Formula, Space group, Method, Magnitude of the S quadrupole coupling constant [MHz], Highest nuclear quadrupole resonance frequency of sulfur [MHz]
KPuS2 (potassium plutonium sulfide), R-3m, r²SCAN+rVV10, 1.21, 0.623